First-principles data

When 1T-hafnium ditelluride (space group P-3m1, No. 164) (under +1.2% shear between [11-20] and [0001]) is calculated with SCAN+rVV10, the density of electronic states g(E) within roughly 0.2 eV on either side of the Fermi level is 0.201 states/eV per atom and the Fermi velocity averaged over the Fermi surface is 3.904 10⁵ m/s.
We ran OFR2 on the Sc-Ag-Sn compound Sc5Ag4Sn (space group P4/mmm, No. 123) (remark: doubtful: the average over energy may be far from the value at the Fermi level itself, and can even change the other way) and found that its density of electronic states g(E) within roughly 0.2 eV on either side of the Fermi level is 0.825 states/eV per atom.
When barium platinum phosphide (BaPt2P) (space group I41/amd, No. 141) ((110)-plane biaxial strain: +1.5%) is calculated with LDA, the density of electronic states g(E) within roughly 0.2 eV on either side of the Fermi level is 0.327 states/eV per atom, the strain energy Es is 4.408 meV per atom and the avg. in-plane stress (+ = tension) is 1.885 GPa.
We ran r²SCAN+rVV10 on the Ru-Cu compound Ru8Cu (space group I4/mmm, No. 139) and found that its density of electronic states g(E) within roughly 0.2 eV on either side of the Fermi level is 0.847 states/eV per atom.
We ran r2SCAN on the Cu-Co compound Cu2Co3 (space group Fmmm, No. 69) (at p = 5 GPa) and found that its density of electronic states g(E) within roughly 0.2 eV on either side of the Fermi level is 0.738 states/eV per atom, its spin polarisation in the vicinity of the Fermi level is -64.09 % and its largest single-site spin moment (m_max) is 1.924 Bohr magnetons.
When the Fe-Pd compound FePd5 (space group P4/mmm, No. 123) is calculated with WC, the density of electronic states g(E) within roughly 0.2 eV on either side of the Fermi level is 1.269 states/eV per atom, the spin polarisation in the vicinity of the Fermi level is -21.47 % and the largest single-site spin moment (m_max) is 3.129 Bohr magnetons.
We ran vdW-DF2 on zinc iron selenide (ZnFe2Se4) (space group C2/m, No. 12) and found that its density of electronic states g(E) within roughly 0.2 eV on either side of the Fermi level is 0.684 states/eV per atom, its spin polarisation in the vicinity of the Fermi level is -23.28 % and its largest single-site spin moment (m_max) is 1.259 Bohr magnetons.
When RuCuZn2 (space group P4/mmm) is calculated with PBEsol, the density of electronic states g(E) within roughly 0.2 eV on either side of the Fermi level is 0.394 states/eV per atom and the Fermi velocity averaged over the Fermi surface is 4.546 10⁵ m/s.
We ran HSE06 on triuranium silicide (space group I4/mcm, No. 140) (remark: doubtful: the k-mesh, or the interpolation on it, may be too coarse) and found that its density of electronic states g(E) within roughly 0.2 eV on either side of the Fermi level is 1.032 states/eV per atom.
We ran r²SCAN+rVV10 on BaAu3Ni2 (space group P6/mmm) (remark: doubtful: the cells may be in different spin or electronic states, so their differences needn't come from the stated change) and found that its density of electronic states g(E) within roughly 0.2 eV on either side of the Fermi level is 0.558 states/eV per atom.
We ran rSCAN on gold copper silicide (Au3Cu4Si) (space group P4/mmm, No. 123) (at p = 9 GPa) and found that its density of electronic states g(E) within roughly 0.2 eV on either side of the Fermi level is 0.273 states/eV per atom.
We ran PBEsol on Ga4SbBi3 (space group R3m, No. 160) (under +2.25% shear between [1-100] and [0001]) and found that its density of electronic states g(E) within roughly 0.2 eV on either side of the Fermi level is 0.085 states/eV per atom, its strain energy Es is 0.971 meV per atom and its shear component of the stress tensor is 0.447 GPa.
We ran r2SCAN on the Mn-Fe-Ni compound Mn3Fe2Ni2 (space group R3m, No. 160) and found that its density of electronic states g(E) within roughly 0.2 eV on either side of the Fermi level is 1.490 states/eV per atom.
We ran OFR2 on SnSeTe (space group C2/m, No. 12) (remark: doubtful: the average over energy may be far from the value at the Fermi level itself, and can even change the other way) and found that its density of electronic states g(E) within roughly 0.2 eV on either side of the Fermi level is 0.417 states/eV per atom.
When manganese cobalt phosphide (MnCo5P) (space group P4/mmm, No. 123) is calculated with WC, the density of electronic states g(E) within roughly 0.2 eV on either side of the Fermi level is 1.011 states/eV per atom, the spin polarisation in the vicinity of the Fermi level is 27.31 % and the largest single-site spin moment (m_max) is 1.309 Bohr magnetons.
When CoPdAu2Sn4 (space group C2/m) is calculated with r2SCAN, the density of electronic states g(E) within roughly 0.2 eV on either side of the Fermi level is 0.476 states/eV per atom.
We ran PBEsol on Cd3Be2Se3Te2 (space group R3m, No. 160) (at p = 4 GPa) and found that its density of electronic states g(E) within roughly 0.2 eV on either side of the Fermi level is 0.240 states/eV per atom.
We ran PBEsol on LaAs2O4I (space group P4/mmm) and found that its density of electronic states g(E) within roughly 0.2 eV on either side of the Fermi level is 0.054 states/eV per atom.
When the Zr-Ta-Ag compound ZrTaAg8 (space group C2/m, No. 12) is calculated with LDA, the density of electronic states g(E) within roughly 0.2 eV on either side of the Fermi level is 0.442 states/eV per atom.
We ran OFR2 on the Cu-In-Bi compound CuIn2Bi (space group R3m, No. 160) (at p = 6 GPa) and found that its density of electronic states g(E) within roughly 0.2 eV on either side of the Fermi level is 0.414 states/eV per atom and its Fermi velocity averaged over the Fermi surface is 9.335 10⁵ m/s.
When Bi2AsSeCl (space group I-4m2, No. 119) (at p = 2 GPa) is calculated with r2SCAN (remark: doubtful: the average over energy may be far from the value at the Fermi level itself, and can even change the other way), the density of electronic states g(E) within roughly 0.2 eV on either side of the Fermi level is 0.060 states/eV per atom.
When calcium iridium zinc silicide (Ca2Ir4ZnSi3) (space group P-4m2, No. 115) is calculated with TPSS, the density of electronic states g(E) within roughly 0.2 eV on either side of the Fermi level is 0.314 states/eV per atom.
We ran r2SCAN on gadolinium manganese silicide (GdMn2Si2) (space group I4/mmm, No. 139) ((001)-plane biaxial strain: +0.8%) and found that its density of electronic states g(E) within roughly 0.2 eV on either side of the Fermi level is 0.635 states/eV per atom, its spin polarisation in the vicinity of the Fermi level is -28.04 %, its largest single-site spin moment (m_max) is 6.776 Bohr magnetons, its strain energy Es is 1.625 meV per atom and its avg. in-plane stress (+ = tension) is 2.061 GPa.
We ran r²SCAN-L on the Nb-Pt-Pd compound Nb2PtPd3 (space group Pmm2, No. 25) ((100)-plane biaxial strain: +1.5%) and found that its density of electronic states g(E) within roughly 0.2 eV on either side of the Fermi level is 0.625 states/eV per atom.
When TiTaSTe3 (space group P3m1, No. 156) is calculated with optB86b-vdW, the density of electronic states g(E) within roughly 0.2 eV on either side of the Fermi level is 0.686 states/eV per atom.
When the Ru-Cu-Al compound RuCuAl4 (space group P4/mmm, No. 123) is calculated with PBEsol, the density of electronic states g(E) within roughly 0.2 eV on either side of the Fermi level is 0.460 states/eV per atom.
We ran PBEsol on VWSiC3 (space group P3m1, No. 156) and found that its density of electronic states g(E) within roughly 0.2 eV on either side of the Fermi level is 0.452 states/eV per atom.
When carbon disulphide (space group P63/mmc, No. 194) (at p = 1.5 GPa) is calculated with r²SCAN+D3(BJ), the density of electronic states g(E) within roughly 0.2 eV on either side of the Fermi level is 0.558 states/eV per atom and the relative enthalpy ΔH vs. the P42/mnm polymorph is 1431 meV per atom.
When ordered Ta0.5Nb0.5Ir3 (space group P-6m2, No. 187) is calculated with vdW-DF-C09, the density of electronic states g(E) within roughly 0.2 eV on either side of the Fermi level is 0.357 states/eV per atom.
When the Ir-Cu-Al compound Ir2CuAl4 (space group R-3m, No. 166) ((0001)-plane biaxial strain: +1.5%) is calculated with r2SCAN, the density of electronic states g(E) within roughly 0.2 eV on either side of the Fermi level is 0.218 states/eV per atom, the strain energy Es is 7.364 meV per atom and the avg. in-plane stress (+ = tension) is 5.381 GPa.
We ran r2SCAN on the Mg-Rh-Cu compound Mg5RhCu (space group P4/mmm, No. 123) (constrained to the Mg5RhAg lattice) and found that its density of electronic states g(E) within roughly 0.2 eV on either side of the Fermi level is 0.403 states/eV per atom, its modulus of rigidity (Hill average) is 25.22 GPa, its E_Hill is 65.00 GPa, its elastic stiffness coefficient c11 is 91.41 GPa, its elastic stiffness coefficient c12 is 22.52 GPa and its elastic stiffness coefficient c13 is 42.02 GPa.
We ran PBEsol on SrRuO3 (space group P63mc) (at 20 GPa) and found that its density of electronic states g(E) within roughly 0.2 eV on either side of the Fermi level is 0.658 states/eV per atom.